Computed values

reaction AlH2(Cp)* → AlH(Cp)* + H* on Al/Co-terminated CoAl(110) | harmonic transition-state theory on r2SCAN+rVV10//rev-vdW-DF2 (remark: the same calculation in rev-vdW-DF2 missed its lab check on barriers; the slab's lower magnetic state isn't used) | 200 °C forward rate constant, log10(k/s⁻¹): 12.8 | 300 °C forward rate constant, log10(k/s⁻¹): 12.9 | 400 °C forward rate constant, log10(k/s⁻¹): 12.9 | log10 of the reverse rate coefficient in s⁻¹ per surface site at 300 °C, for unit coverages of the reacting species: 11.8 | common logarithm of the reaction probability per molecule striking the surface from the gas at 300 °C: 0.0
vacuum-separated HfO$_2$ (100) slab containing 6 cation layers and constructed from the monoclinic structure (space group P21/c), 1 added O (peroxo) per side per 27 Å² cell | HSE06 on r2SCAN+rVV10 geometries (remark: not checked against measurements; the k-mesh can miss a band edge) | χ (from bulk CBM, face with higher E$_{vac}$): 4.21 eV | electron affinity χ of the lower-E$_{vac}$ face, referenced to the bulk conduction band minimum: 3.25 eV